Simulation summary

Task: estimate the PBEsol result for CuInW₂O₈ (P2, no. 3).
Answer: heat of formation -1.84 eV/atom

Q: What does PBE give for TiZr₂O₆ (I4/mmm, no. 139)?
A: The heat of formation is -3.15 eV/atom.

Task: estimate the PBE+U result for Eu2Fe4P3As (Amm2).
Answer: heat of formation -0.79 eV/atom

Task: estimate the r2SCAN result for V₃Te₄ (P6₃/m, no. 176).
Answer: heat of formation -0.34 eV/atom

Q: What does rSCAN give for ordered In₀.₅Ga₀.₅P₀.₅As₀.₅ (R3m, no. 160) (remark: doubtful: it includes the strain energy of another functional's geometry)?
A: The heat of formation is -0.36 eV/atom.

Q: What does PET-OMat-S (machine-learned potential) give for Sn₂C₃Si₃ (Cm, no. 8)?
A: The heat of formation is 0.49 eV/atom.

Q: What does PBE give for HfMn₆Ga₆ (P6/mmm, no. 191) (remark: doubtful: it includes the strain energy of another functional's geometry)?
A: The heat of formation is -0.15 eV/atom.

Q: What does r2SCAN give for MoRe (Pm3̄m, no. 221) (remark: doubtful: it includes the strain energy of another functional's geometry)?
A: The heat of formation is 0.07 eV/atom.

Task: estimate the PBE result for Co₇Zn₅B₃ (Pmma, no. 51).
Answer: heat of formation -0.17 eV/atom

Task: estimate the LDA result for BaAl₂HfO₆ (P4/mmm, no. 123) (remark: doubtful: it includes the strain energy of another functional's geometry).
Answer: heat of formation -3.24 eV/atom

Q: What does PET-MAD-S 1.6 (machine-learned potential) give for TlSe-type In₀.₅Ga₀.₅Te (remark: doubtful: it includes the strain energy of another functional's geometry)?
A: The heat of formation is -0.37 eV/atom.

Task: estimate the PBE result for Na₂BiSbO₄ (P1, no. 1).
Answer: heat of formation -1.41 eV/atom